Q: What does OFR2 give for HfZr2Ag in P4/mmm (+1% biaxial strain in the (110) plane)?
A: The calculated energy band gap is 0.00 eV.

Task: estimate the MACE-MPA-0 (machine-learned potential) result for LiRhSe2 in R-3m, No. 166.
Answer: compression modulus 52 GPa

Task: estimate the PET-MAD-S 1.6 (machine-learned potential) result for Sc6PBi5 in C2/m, No. 12.
Answer: frequency of the lowest Γ-point optical mode (negative values denote imaginary frequencies) 52.52 cm^-1

Q: What does DFT-PBEsol give for VAl4 in Im-3m?
A: The maximum spin magnetic moment on a single atom is 0.705 Bohr magnetons, the Poisson's ratio (Voigt–Reuss–Hill average) is 0.253, the longitudinal wave velocity of the polycrystalline aggregate is 7.239 km/s, the polycrystalline transverse sound velocity is 4.165 km/s and the elastic-constant Debye temperature TD is 510.4 K.

Task: estimate the rVV10 result for ScGe3 in Cmcm, No. 63.
Answer: formation energy from the elements -0.34 eV per atom

Task: estimate the DFT (r2SCAN) result for Na3RbK2Bi2 in P3m1, No. 156.
Answer: crystal density 3.407 g/cm³, mean distance to the closest neighbouring atom 3.308 Å, cell length a 6.013 Å, c-axis lattice parameter 10.13 Å and average distance from the Na site to its 11 nearest neighbors 3.749 Å

Task: estimate the rVV10 result for 1T-NbSe2 ([1-100] axis strained by +2.4%, remaining dimensions unchanged).
Answer: density of states within about 0.2 eV of the Fermi energy 0.683 states/eV per atom, average band velocity magnitude at EF 4.008 10⁵ m/s, ΔE vs. the undeformed cell 4.675 meV atom⁻¹ and longitudinal stress in uniaxial tension (+) or compression (−) 2.616 GPa

Task: estimate the MACE-MPA-0 (machine-learned potential) result for KHgSe in C2/m, No. 12.
Answer: formation energy from the elements -0.68 eV per atom

Task: estimate the DFT-PBEsol result for Ti3IrNi3Si5 in R3m, No. 160.
Answer: volume per atom 14.6 Å^3/atom

Task: estimate the SevenNet-l3i5 (machine-learned potential) result for Pt2Pd5 in C2/m, No. 12 ((001) in-plane biaxial strain of +2%, no out-of-plane cell relaxation).
Answer: ΔE vs. the undeformed cell 15.41 meV atom⁻¹ and direction-averaged in-plane stress σip (positive for tension) 7.522 GPa

Task: estimate the DFT (r2SCAN) result for Mn4FeGa in C2/m, No. 12 (remark: doubtful).
Answer: volume per atom 14.1 Å^3/atom

Q: What does DFT (r2SCAN) give for AgScSiSe4 in I-4?
A: The harmonic mean of the directional hole effective masses is 1.735 m_e, the VRH shear modulus G is 11.83 GPa, the VRH Young's modulus is 31.55 GPa, the stiffness matrix element C11 is 44.46 GPa and the stiffness matrix element C12 is 30.56 GPa.

Task: estimate the hybrid DFT (HSE06) result for Au3Cd4 in I4/mmm, No. 139 (with the lattice vectors of Au3Ag4).
Answer: density of states within about 0.2 eV of the Fermi energy 0.200 states/eV per atom

Q: What does PET-MAD-S 1.6 (machine-learned potential) give for WAlS4 in C2/m, No. 12?
A: The compression modulus is 58 GPa.

Task: estimate the AK13 result for ordered Sn2.5Si0.5N4 in R-3m, No. 166 (remark: doubtful).
Answer: average electronic part of the relative permittivity 6.890 and long-wavelength refractive index n∞ averaged over polarisation directions 2.625

Q: What does DFT-PBEsol give for 4H-Ge?
A: The VRH shear modulus G is 45.48 GPa, the VRH Young's modulus is 110.8 GPa, the stiffness matrix element C11 is 130.2 GPa, the stiffness matrix element C12 is 36.28 GPa, the stiffness matrix element C13 is 27.84 GPa and the stiffness matrix element C33 is 145.5 GPa.
Experimentally, Ge (Fd-3m) has a shear modulus of 56.4 GPa (isotropic-solid value) and a Young's modulus of 128 GPa.